## 1T-NbSe2
SOGGA results
density of states within about 0.4 eV of the Fermi level: 0.536 states/eV per atom

## V2RhPt (Cmmm), neutral V-on-Pt antisite, 32-atom cell
r2SCAN results
density of states within about 0.4 eV of the Fermi level: 0.926 states/eV per atom